Calculated properties

Within PBEsol on HSE06 geometries, an Ag atom occupying a Zr lattice site (Ag_{Zr}) in monoclinic O2Zr (charge 0, spin 1/2, about C1 symmetry, nucleus: Zr with 7 O at 2.08 to 2.18 Å, 2.08 Å from the atom with the most spin) (remark: a lower, rearranged state exists; the isotropic part lacks core polarization) is found to have an anisotropic component (A∥ − A_iso)/2 of the ⁹¹Zr hyperfine tensor of -0.40 MHz.